Computed values

crystal  case  method  remark  initial-state O 1s core-level binding energy shift relative to the O average in the defect-free film [eV]  change in the atom's initial-state O 1s binding energy on introducing the defect [eV]
amorphous In-Zn mixed oxide with a molar In-to-Zn ratio of 1:3  O atom (bonded to 1 In and 3 Zn; 3.09 Å from the defect) at an O vacancy holding one H (charge +1; as H on metal; the missing O was bonded to 4 Zn; nearest metals Zn at 1.7 Å, Zn at 2.0 Å, Zn at 2.4 Å, Zn at 2.6 Å and Zn at 3.4 Å)  DFT (r2SCAN)  not checked against measurements; a learned potential made the glass; includes a lasting rearrangement of the glass; without the cell's charged background, about 0.2 eV higher per unit of positive charge; with the core hole its sign may differ  -0.17  -0.02
amorphous In-Ga-Zn oxide (In:Ga:Zn = 3:1:1)  O atom (neighbours Ga at 1.82 Å (which has 5 O), In at 2.04 Å (5 O), In at 2.12 Å (6 O); 2.85 Å from the defect) at interstitial H (charge -1; as H on metal; nearest metals In at 2.0 Å, In at 2.0 Å, In at 2.8 Å, In at 2.9 Å and In at 3.0 Å)  DFT (r2SCAN)  not checked against measurements; a learned potential made the glass; usually not the lowest form at this charge; includes a lasting rearrangement of the glass; without the cell's charged background, about 0.2 eV higher per unit of positive charge; with the core hole its sign may differ  -0.39  -0.44
a-InGaZnO4  O atom (bonded to 2 In and 1 Ga; 2.79 Å from the defect) at interstitial H (charge +1; as a hydroxyl; nearest metals In at 2.3 Å, Ga at 2.4 Å, In at 2.5 Å, Ga at 2.6 Å and Ga at 2.9 Å)  DFT (r2SCAN)  not checked against measurements; a learned potential made the glass; without the cell's charged background, about 0.2 eV higher per unit of positive charge; with the core hole its sign may differ  0.02  0.28
amorphous In-Zn mixed oxide with a molar In-to-Zn ratio of 5:1  O atom (bonded to 2 In and 2 Zn; 2.93 Å from the defect) at an O vacancy (charge 0; the missing O was bonded to 4 In; nearest metals In at 2.1 Å, In at 2.2 Å, In at 2.6 Å, In at 2.7 Å and Zn at 3.3 Å)  DFT (r2SCAN)  not checked against measurements; a learned potential made the glass; the structure isn't a minimum in HSE06; with the core hole its sign may differ  0.05  -0.28
amorphous In-Zn mixed oxide with a molar In-to-Zn ratio of 1:1  O atom (bonded to 2 In and 1 Zn; 2.53 Å from the defect) at an O vacancy holding two H (charge 0; as two H on metals; the missing O was bonded to 3 In and 1 Zn; nearest metals Zn at 1.9 Å, In at 2.1 Å, In at 2.2 Å, In at 2.7 Å and Zn at 3.2 Å)  DFT (r2SCAN)  not checked against measurements; a learned potential made the glass; with the core hole its sign may differ  -0.60  -0.06
a-InGaZnO (In:Ga:Zn = 3:1:2)  O atom (bonded to 1 Ga and 3 Zn; 3.35 Å from the defect) at an O vacancy holding two H (charge 0; as two H on metals; the missing O was bonded to 2 In and 1 Ga; nearest metals Ga at 1.8 Å, In at 2.1 Å, In at 2.4 Å, Ga at 3.4 Å and Zn at 3.5 Å)  DFT (r2SCAN)  not checked against measurements; a learned potential made the glass; with the core hole its sign may differ  0.49  -0.04
a-Ga2O3  O atom (bonded to 3 Ga; 3.09 Å from the defect) at interstitial H (charge +1; as a hydroxyl; nearest metals Ga at 2.5 Å, Ga at 2.6 Å, Ga at 2.6 Å, Ga at 3.2 Å and Ga at 3.3 Å)  DFT (r2SCAN)  not checked against measurements; a learned potential made the glass; without the cell's charged background, about 0.2 eV higher per unit of positive charge; with the core hole its sign may differ  -0.02  0.08
amorphous Ga-Zn mixed oxide with a molar Ga-to-Zn ratio of 1:1  O atom (bonded to 1 Ga and 2 Zn; 3.28 Å from the defect) at an O vacancy (charge +2; the missing O was bonded to 1 Ga and 3 Zn; nearest metals Ga at 2.5 Å, Zn at 2.6 Å, Zn at 2.7 Å, Zn at 2.8 Å and Ga at 3.6 Å)  DFT (r2SCAN)  not checked against measurements; a learned potential made the glass; includes a lasting rearrangement of the glass; without the cell's charged background, about 0.2 eV higher per unit of positive charge; with the core hole its sign may differ  0.50  0.39
a-InGaZnO (In:Ga:Zn = 2:1:1)  O atom (bonded to 2 In, 1 Ga and 1 Zn; 2.80 Å from the defect) at an O vacancy holding one H (charge +1; as H on metal; the missing O was bonded to 2 In, 1 Ga and 1 Zn; nearest metals In at 2.1 Å, Zn at 2.2 Å, In at 2.2 Å, Ga at 2.5 Å and Zn at 3.0 Å)  DFT (r2SCAN)  not checked against measurements; a learned potential made the glass; without the cell's charged background, about 0.2 eV higher per unit of positive charge; with the core hole its sign may differ  -0.11  0.06
a-InGaZnO (In:Ga:Zn = 1:3:6)  O atom (bonded to 4 Zn; 2.98 Å from the defect) at an O vacancy holding one H (charge +1; as H on metal; the missing O was bonded to 1 In, 2 Ga and 1 Zn; nearest metals Ga at 1.8 Å, Zn at 1.9 Å, In at 2.6 Å, Ga at 2.9 Å and Ga at 3.3 Å)  DFT (r2SCAN)  not checked against measurements; a learned potential made the glass; includes a lasting rearrangement of the glass; without the cell's charged background, about 0.2 eV higher per unit of positive charge; with the core hole its sign may differ  0.11  0.14
a-InGaZnO (In:Ga:Zn = 5:1:6)  O atom (bonded to 4 Zn; 3.90 Å from the defect) at an O vacancy (charge 0; the missing O was bonded to 1 In, 1 Ga and 2 Zn; nearest metals Ga at 1.5 Å, In at 2.0 Å, Zn at 2.1 Å, Zn at 2.8 Å and Zn at 2.9 Å)  DFT (r2SCAN)  not checked against measurements; a learned potential made the glass; with the core hole its sign may differ  -0.36  -0.02
amorphous In-Ga-Zn oxide (In:Ga:Zn = 1:1:2)  O atom (bonded to 1 In, 1 Ga and 1 Zn; 3.05 Å from the defect) at interstitial H (charge -1; as a hydroxyl; nearest metals In at 2.5 Å, In at 2.6 Å, Zn at 2.6 Å, Zn at 2.8 Å and In at 2.9 Å)  DFT (r2SCAN)  not checked against measurements; a learned potential made the glass; metals trap two of the electrons, and in HSE06 such forms are almost never as stable as charge +1; without the cell's charged background, about 0.2 eV higher per unit of positive charge; with the core hole its sign may differ  -0.46  -0.14